An O atom (bonded to 3 Ga at 1.83 to 1.99 Å) (the 3rd highest in coupling of 3 such) in amorphous form of Ga₂O₃ (pristine, quenched model 2) was studied in r2SCAN with semicore states (remark: such values missed their lab check; a learned potential made the glass), where its ¹⁷O quadrupolar coupling constant C_Q equals -4.66 MHz.
An O atom (bonded to 3 In at 2.13 to 2.21 Å) in amorphous In-Ga-Zn oxide (In:Ga:Zn = 4:1:1) (defect-free, quenched sample 1) was studied in r2SCAN with semicore states (remark: such values missed their lab check; a learned potential made the glass), where its ¹⁷O quadrupolar coupling constant C_Q equals 3.45 MHz.
Within LAK on r2SCAN geometries, an O atom (bonded to 3 In and 1 Ga; 3.42 Å from the defect) at an O vacancy (charge 0; the missing O was bonded to 3 In; nearest metals In at 1.7 Å, In at 1.9 Å, In at 2.3 Å, In at 3.1 Å and Ga at 3.3 Å) in amorphous mixed oxide of indium, gallium and zinc in the atomic proportions 2:1:1 (remark: such values missed their lab check; a learned potential made the glass) is found to have a ¹⁷O quadrupolar coupling constant C_Q of -1.46 MHz.
An O atom (bonded to 1 In, 1 Ga and 1 Zn; 2.22 Å from the defect) at interstitial H (charge -1; as a hydroxyl; nearest metals In at 2.5 Å, In at 2.5 Å, In at 2.6 Å, Zn at 2.9 Å and Ga at 3.1 Å) in amorphous InGaZnO4 was studied in r2SCAN meta-GGA (remark: such values missed their lab check; a learned potential made the glass; metals trap two of the electrons, and in HSE06 such forms are almost never as stable as charge +1; includes a lasting rearrangement of the glass), where its ¹⁷O quadrupolar coupling constant C_Q equals 4.44 MHz and its η (EFG) equals 0.57.
Within LAK on r2SCAN geometries, an O atom (bonded to 1 In, 1 Ga and 1 Zn; 3.51 Å from the defect) at an O vacancy holding one H (charge +1; as H on metal; the missing O was bonded to 1 In, 1 Ga and 1 Zn; nearest metals Ga at 1.8 Å, In at 2.0 Å, Zn at 2.8 Å, In at 3.4 Å and Zn at 3.7 Å) in amorphous mixed oxide of indium, gallium and zinc in the atomic proportions 5:1:6 (remark: such values missed their lab check; a learned potential made the glass) is found to have a ¹⁷O quadrupolar coupling constant C_Q of 3.85 MHz.
An O atom (bonded to 3 Ga; 2.23 Å from the defect) at an O vacancy holding one H (charge -1; as H on metal; the missing O was bonded to 3 Ga; nearest metals Ga at 1.5 Å, Ga at 1.6 Å, Ga at 2.1 Å, Ga at 2.7 Å and Ga at 3.4 Å) in amorphous mixed oxide of indium, gallium and zinc in the atomic proportions 1:4:1 was studied in HSE06 on r2SCAN geometries (remark: such values missed their lab check; a learned potential made the glass; metals trap two of the electrons, and in HSE06 such forms are almost never as stable as charge +1), where its ¹⁷O quadrupolar coupling constant C_Q equals 5.35 MHz.
Within LAK on r2SCAN geometries, an O atom (bonded to 4 In at 2.08 to 2.31 Å) (the higher in coupling of 2 such) in amorphous mixed oxide of indium, gallium and zinc in the atomic proportions 5:1:3 (pristine, quenched model 3) (remark: such values missed their lab check; a learned potential made the glass) is found to have a ¹⁷O quadrupolar coupling constant C_Q of 2.81 MHz.
An O atom (bonded to 1 In, 1 Ga and 2 Zn; 2.52 Å from the defect) at an O vacancy holding one H (charge -1; as H on metal; the missing O was bonded to 2 In and 2 Zn; nearest metals Zn at 2.0 Å, In at 2.1 Å, In at 2.3 Å, Zn at 2.4 Å and Ga at 2.7 Å) in amorphous mixed oxide of indium, gallium and zinc in the atomic proportions 2:1:2 was studied in LAK on r2SCAN geometries (remark: such values missed their lab check; a learned potential made the glass; it may ionize in a larger cell; metals trap two of the electrons, and in HSE06 such forms are almost never as stable as charge +1), where its ¹⁷O quadrupolar coupling constant C_Q equals 2.59 MHz.
An O atom (of a hydroxyl; neighbours Ga at 1.84 Å (which has 4 O), Zn at 2.15 Å (4 O), In at 2.64 Å (5 O); H at 0.994 Å; 0.99 Å from the defect) at interstitial H (charge -1; as a hydroxyl; nearest metals Ga at 2.3 Å, Zn at 2.6 Å, Ga at 2.7 Å, Zn at 2.9 Å and Zn at 3.3 Å) in amorphous mixed oxide of indium, gallium and zinc in the atomic proportions 1:3:2 was studied in HSE06 on r2SCAN geometries (remark: such values missed their lab check; a learned potential made the glass; metals trap two of the electrons, and in HSE06 such forms are almost never as stable as charge +1), where its ¹⁷O quadrupolar coupling constant C_Q equals 6.87 MHz and its η (EFG) equals 0.62.
Within HSE06 on r2SCAN geometries, an O atom (bonded to 4 Zn; 3.63 Å from the defect) at interstitial H (charge -1; as a hydroxyl; nearest metals Zn at 2.4 Å, Zn at 2.5 Å, Zn at 2.5 Å, Zn at 2.6 Å and Zn at 2.7 Å) in amorphous In-Zn oxide (In:Zn = 1:5) (remark: such values missed their lab check; a learned potential made the glass; metals trap two of the electrons, and in HSE06 such forms are almost never as stable as charge +1; includes a lasting rearrangement of the glass) is found to have a ¹⁷O quadrupolar coupling constant C_Q of 1.60 MHz.
Within HSE06 on r2SCAN geometries, an O atom (bonded to 4 In; 3.21 Å from the defect) at interstitial H (charge -1; as H on metal; nearest metals In at 1.9 Å, In at 2.0 Å, Ga at 2.8 Å, Ga at 3.0 Å and In at 3.5 Å) in amorphous mixed oxide of indium, gallium and zinc in the atomic proportions 3:2:1 (remark: such values missed their lab check; a learned potential made the glass; the structure isn't a minimum in HSE06; usually not the lowest form at this charge) is found to have a ¹⁷O quadrupolar coupling constant C_Q of 3.14 MHz.
Within LAK on r2SCAN geometries, an O atom (bonded to 1 In and 2 Ga; 2.87 Å from the defect) at an O vacancy (charge +2; the missing O was bonded to 3 Ga; nearest metals Ga at 1.7 Å, Ga at 2.1 Å, Ga at 2.2 Å, Ga at 2.4 Å and Ga at 3.2 Å) in amorphous indium gallium oxide with an atomic In:Ga ratio of 1:5 (remark: such values missed their lab check; a learned potential made the glass) is found to have a ¹⁷O quadrupolar coupling constant C_Q of 5.28 MHz.
Within LAK on r2SCAN geometries, an O atom (neighbours Ga at 1.88 Å (which has 5 O), Zn at 2.02 Å (5 O), In at 2.21 Å (6 O), In at 2.38 Å (4 O); 3.44 Å from the defect) at an O vacancy (charge 0; the missing O was bonded to 1 In, 1 Ga and 2 Zn; nearest metals Zn at 1.7 Å, In at 1.7 Å, Ga at 2.0 Å, Zn at 2.4 Å and Zn at 3.5 Å) in amorphous mixed oxide of indium, gallium and zinc in the atomic proportions 2:1:3 (remark: such values missed their lab check; a learned potential made the glass; it may ionize in a larger cell; includes a lasting rearrangement of the glass) is found to have a ¹⁷O quadrupolar coupling constant C_Q of -3.20 MHz and a η (EFG) of 0.53.
Within r2SCAN meta-GGA, an O atom (bonded to 2 In and 1 Ga; 2.64 Å from the defect) at an O vacancy holding two H (charge 0; as two H on metals; the missing O was bonded to 1 In and 3 Zn; nearest metals Zn at 1.8 Å, In at 2.1 Å, Zn at 2.1 Å, Zn at 2.6 Å and Zn at 3.5 Å) in amorphous mixed oxide of indium, gallium and zinc in the atomic proportions 1:1:2 (remark: such values missed their lab check; a learned potential made the glass; the sign means little, as η is near 1) is found to have a ¹⁷O quadrupolar coupling constant C_Q of 5.39 MHz and a η (EFG) of 0.90.
An O atom (bonded to 4 In at 2.13 to 2.53 Å) in amorphous indium gallium oxide with an atomic In:Ga ratio of 3:1 (pristine, quenched model 1) was studied in HSE06 on r2SCAN geometries (remark: such values missed their lab check; a learned potential made the glass), where its ¹⁷O quadrupolar coupling constant C_Q equals 2.63 MHz.
Within r2SCAN meta-GGA, an O atom (bonded to 1 In and 3 Zn; 3.26 Å from the defect) at an O vacancy (charge 0; the missing O was bonded to 1 In, 1 Ga and 1 Zn; nearest metals Ga at 1.4 Å, Zn at 1.5 Å, In at 2.8 Å, Ga at 3.3 Å and Zn at 3.5 Å) in amorphous mixed oxide of indium, gallium and zinc in the atomic proportions 1:1:4 (remark: such values missed their lab check; a learned potential made the glass) is found to have a ¹⁷O quadrupolar coupling constant C_Q of -2.74 MHz and a η (EFG) of 0.76.
An O atom (bonded to 3 Ga and 1 Zn; to 2 Ga and 1 Zn without the defect; 2.72 Å from the defect) at an O vacancy holding one H (charge -1; as H on metal; the missing O was bonded to 2 Ga and 2 Zn; nearest metals Zn at 1.9 Å, Ga at 2.1 Å, Ga at 2.1 Å, Zn at 2.2 Å and Zn at 3.2 Å) in amorphous gallium zinc oxide with an atomic Ga:Zn ratio of 1:1 was studied in HSE06 on r2SCAN geometries (remark: such values missed their lab check; a learned potential made the glass; metals trap two of the electrons, and in HSE06 such forms are almost never as stable as charge +1), where its ¹⁷O quadrupolar coupling constant C_Q equals -4.08 MHz.
Within HSE06 on r2SCAN geometries, an O atom (bonded to 3 Ga; 2.90 Å from the defect) at an O vacancy holding one H (charge -1; as H on metal; the missing O was bonded to 2 Ga and 2 Zn; nearest metals Ga at 1.4 Å, Ga at 1.7 Å, Ga at 2.1 Å, Ga at 3.0 Å and Ga at 3.6 Å) in amorphous gallium zinc oxide with an atomic Ga:Zn ratio of 5:1 (remark: such values missed their lab check; a learned potential made the glass; metals trap two of the electrons, and in HSE06 such forms are almost never as stable as charge +1) is found to have a ¹⁷O quadrupolar coupling constant C_Q of 6.71 MHz.
An O atom (bonded to 2 In and 1 Ga; 3.15 Å from the defect) at interstitial H (charge -1; as H on metal; nearest metals In at 1.9 Å, In at 1.9 Å, Zn at 3.0 Å, Ga at 3.3 Å and In at 3.4 Å) in amorphous In-Ga-Zn oxide (In:Ga:Zn = 2:2:1) was studied in HSE06 on r2SCAN geometries (remark: such values missed their lab check; a learned potential made the glass; usually not the lowest form at this charge), where its ¹⁷O quadrupolar coupling constant C_Q equals 2.92 MHz.
An O atom (bonded to 1 Ga and 2 Zn; 3.16 Å from the defect) at an O vacancy holding one H (charge -1; as H on metal; the missing O was bonded to 4 Zn; nearest metals Zn at 1.8 Å, Zn at 1.8 Å, Zn at 2.2 Å, Zn at 2.7 Å and Zn at 3.3 Å) in amorphous Ga-Zn oxide (Ga:Zn = 1:5) was studied in LAK on r2SCAN geometries (remark: such values missed their lab check; a learned potential made the glass; metals trap two of the electrons, and in HSE06 such forms are almost never as stable as charge +1), where its ¹⁷O quadrupolar coupling constant C_Q equals 4.67 MHz.
Within LAK on r2SCAN geometries, an O atom (bonded to 2 In and 1 Zn; 3.41 Å from the defect) at an O vacancy holding one H (charge +1; as H on metal; the missing O was bonded to 4 In; nearest metals In at 1.9 Å, In at 2.2 Å, In at 2.5 Å, Zn at 2.9 Å and In at 2.9 Å) in amorphous indium zinc oxide with an atomic In:Zn ratio of 1:2 (remark: such values missed their lab check; a learned potential made the glass) is found to have a ¹⁷O quadrupolar coupling constant C_Q of 4.04 MHz.
An O atom (bonded to 2 In, 1 Ga and 1 Zn; 2.62 Å from the defect) at an O vacancy holding one H (charge -1; as H on metal; the missing O was bonded to 3 In and 1 Zn; nearest metals In at 2.2 Å, In at 2.2 Å, Zn at 2.3 Å, In at 2.3 Å and Ga at 3.2 Å) in amorphous mixed oxide of indium, gallium and zinc in the atomic proportions 4:2:3 was studied in r2SCAN meta-GGA (remark: such values missed their lab check; a learned potential made the glass; it may ionize in a larger cell; metals trap two of the electrons, and in HSE06 such forms are almost never as stable as charge +1), where its ¹⁷O quadrupolar coupling constant C_Q equals 1.53 MHz and its η (EFG) equals 0.78.
An O atom (bonded to 3 Zn; 1.65 Å from the defect) at interstitial H (charge +1; as a hydroxyl; nearest metals Zn at 2.4 Å, Ga at 2.5 Å, Zn at 2.6 Å, Zn at 2.8 Å and Zn at 2.9 Å) in amorphous In-Ga-Zn oxide (In:Ga:Zn = 1:3:6) was studied in LAK on r2SCAN geometries (remark: such values missed their lab check; a learned potential made the glass), where its ¹⁷O quadrupolar coupling constant C_Q equals 2.48 MHz.
Within HSE06 on r2SCAN geometries, an O atom (bonded to 4 In; 3.14 Å from the defect) at interstitial H (charge +1; as a hydroxyl; nearest metals In at 2.5 Å, In at 2.5 Å, In at 2.6 Å, In at 2.7 Å and In at 2.8 Å) in amorphous form of In₂O₃ (remark: such values missed their lab check; a learned potential made the glass) is found to have a ¹⁷O quadrupolar coupling constant C_Q of 1.93 MHz.